DFT results

r²SCAN run on monoclinic HgCrIrO6 (C2) finished: states at the Fermi level per eV per atom of its element (Hg 5d) = 0.027, states at the Fermi level per eV per atom of its element (Cr 3d) = 0.47, states at the Fermi level per eV per atom of its element (Ir 5d) = 0.16, states at the Fermi level per eV per atom of its element (O 2p) = 0.087
r²SCAN run on CaMg4Ge3 (P4/mmm) finished: states at the Fermi level per eV per atom of its element (Ca 3d) = 0.13, states at the Fermi level per eV per atom of its element (Ge 4s) = 0.011, states at the Fermi level per eV per atom of its element (Ge 4p) = 0.28
r²SCAN run on TaNbRhPt (Pmmm) finished: states at the Fermi level per eV per atom of its element (Ta 5d) = 0.77, states at the Fermi level per eV per atom of its element (Nb 4d) = 0.96, states at the Fermi level per eV per atom of its element (Rh 4d) = 0.36, states at the Fermi level per eV per atom of its element (Pt 5d) = 0.20
r²SCAN run on tetragonal NiAu3 (I4/mmm) finished: states at the Fermi level per eV per atom of its element (Ni 3d) = 1.38, states at the Fermi level per eV per atom of its element (Au 5d) = 0.13
r²SCAN+rVV10 run on Pt3Bi4 (C2/m) finished: states at the Fermi level per eV per atom of its element (Pt 5d) = 0.30, states at the Fermi level per eV per atom of its element (Bi 6s) = 0.050, states at the Fermi level per eV per atom of its element (Bi 6p) = 0.46
r²SCAN+U run on BaYCoMnO5 (P4mm) finished: states at the Fermi level per eV per atom of its element (Ba 5d) = 0.003, states at the Fermi level per eV per atom of its element (Y 4d) = 0.009, states at the Fermi level per eV per atom of its element (Co 3d) = 0.12, states at the Fermi level per eV per atom of its element (Mn 3d) = 0.39, states at the Fermi level per eV per atom of its element (O 2p) = 0.079
r²SCAN run on tetragonal Sc3PdPt2 (P4/mmm) finished: states at the Fermi level per eV per atom of its element (Sc 3d) = 0.56, states at the Fermi level per eV per atom of its element (Pd 4d) = 0.21, states at the Fermi level per eV per atom of its element (Pt 5d) = 0.23
r²SCAN+U+rVV10 run on AuVI6 (C2/m) finished: states at the Fermi level per eV per atom of its element (Au 5d) = 0.39, states at the Fermi level per eV per atom of its element (V 3d) = 0.40, states at the Fermi level per eV per atom of its element (I 5p) = 0.43
r²SCAN run on Pd2PtCu (Cmmm) finished: states at the Fermi level per eV per atom of its element (Pd 4d) = 1.08, states at the Fermi level per eV per atom of its element (Pt 5d) = 1.20, states at the Fermi level per eV per atom of its element (Cu 3d) = 0.19
r²SCAN+rVV10 run on tetragonal ZrBi2 (I4/mcm) finished: states at the Fermi level per eV per atom of its element (Zr 4d) = 0.28, states at the Fermi level per eV per atom of its element (Bi 6s) = 0.015, states at the Fermi level per eV per atom of its element (Bi 6p) = 0.14
r²SCAN run on orthorhombic Sc2HfNi4Ge2Si2 (Immm) finished: states at the Fermi level per eV per atom of its element (Sc 3d) = 0.53, states at the Fermi level per eV per atom of its element (Hf 5d) = 0.83, states at the Fermi level per eV per atom of its element (Ni 3d) = 0.64, states at the Fermi level per eV per atom of its element (Ge 4s) = 0.015, states at the Fermi level per eV per atom of its element (Ge 4p) = 0.19, states at the Fermi level per eV per atom of its element (Si 3p) = 0.36
r²SCAN run on tetragonal La6CoNiSn2 (I4/mmm) finished: states at the Fermi level per eV per atom of its element (La 5d) = 0.52, states at the Fermi level per eV per atom of its element (La 4f) = 0.076, states at the Fermi level per eV per atom of its element (Co 3d) = 0.22, states at the Fermi level per eV per atom of its element (Ni 3d) = 0.099, states at the Fermi level per eV per atom of its element (Sn 5s) = 0.004, states at the Fermi level per eV per atom of its element (Sn 5p) = 0.13